Calculated properties

r2SCAN meta-GGA gives V4Cr (R-3m) a V/N of 13 Å3/atom.
HSE06 hybrid DFT gives monoclinic Sn2Au2Ca (C2/m) a V/N of 25 Å3/atom.